Formula; Symmetry; Functional; Remark; Highest zone-center phonon frequency [cm-1]
SnGeSe4; C2/c; rVV10; "doubtful: it relaxed to a cell whose proportions differ from the given one's by over 8%; without LO-TO splitting"; 239
La2 N2 Pt1; I4/mmm; GGA-PBEsol; without LO-TO splitting; 549
Ag4 Al5; P-1; GGA-PBEsol; without LO-TO splitting; 311
As1 Pd1 Ru1; F-43m; GGA-PBEsol; without LO-TO splitting; 249
Cl6 Ge1 Rb1 V1; P312; GGA-PBEsol; without LO-TO splitting; 309
Pb1 Po2 Sn1; R-3m; PET-MAD-S 1.6 (machine-learned potential); without LO-TO splitting; 82
Ag5 Zr1; C2/m; MACE-MPA-0 (machine-learned potential); without LO-TO splitting; 156
Ag8 P1; I4/mmm; GGA-PBEsol; without LO-TO splitting; 161
Al1 Cu5 Zn2; I4/mmm; PET-MAD-S 1.6 (machine-learned potential); without LO-TO splitting; 306
In2 Se6 Ta3; R32; PET-OMat-S (machine-learned potential); without LO-TO splitting; 256
Ca3 Ni7 Si2; R-3m; MACE-MPA-0 (machine-learned potential); without LO-TO splitting; 354
Ca1 P1 Zn1; C2/m; N12; without LO-TO splitting; 298
La5 Sn1 Te4; I4/m; MACE-MPA-0 (machine-learned potential); without LO-TO splitting; 131
Ba3Pd2Ga2; Immm; GGA-PBEsol; without LO-TO splitting; 192
Ga2 La1 Sc1; Fm-3m; PET-OMat-S (machine-learned potential); without LO-TO splitting; 160
NiAg2Zn5; I4/mmm; MACE-MPA-0 (machine-learned potential); "doubtful: it relaxed to a cell whose proportions differ from the given one's by over 8%; without LO-TO splitting"; 181
Hf4 S1 Se9 Ti1; Cm; rVV10; without LO-TO splitting; 289
H6 K2 Mn1; Fm-3m; PET-OMat-S (machine-learned potential); without LO-TO splitting; 1719
Al2 In1 Zn2; I4/mmm; PET-OMat-S (machine-learned potential); without LO-TO splitting; 277
Co2 Ni1; I4/mmm; MEAM (force field); without LO-TO splitting; 280
Ga2S2Te; Cc; PET-OMAD-S+D3(BJ) (machine-learned potential); without LO-TO splitting; 378
Nb4VRu; P4/mmm; GGA-PBEsol; without LO-TO splitting; 273
CdInAsS; R3m; PET-MAD-S 1.6+D3(BJ) (machine-learned potential); without LO-TO splitting; 274
Al1 O6 Ru1 Sr1; P312; MACE-MPA-0 (machine-learned potential); without LO-TO splitting; 661
Cu1 Sn1 Zr1; P63mc; GGA-PBEsol; without LO-TO splitting; 220
Cs1 La1 Te2; R3m; GGA-PBEsol; without LO-TO splitting; 141
Co1 Nb1 Te2; P3m1; PET-OMat-S+D3(BJ) (machine-learned potential); without LO-TO splitting; 289
Pt4 Si1; P4/nmm; SevenNet-0 (machine-learned potential); without LO-TO splitting; 370
B1 Ga3 N2 P2; P3m1; PET-OMat-S (machine-learned potential); without LO-TO splitting; 834
Co1 Fe1 Ni1 Pt1; R3m; EAM (force field); without LO-TO splitting; 290
Co2 Fe3 Ni1 Pt4; Pmm2; MACE-MPA-0 (machine-learned potential); without LO-TO splitting; 227
Pt3Ni4; R-3m; GGA-PBEsol; without LO-TO splitting; 289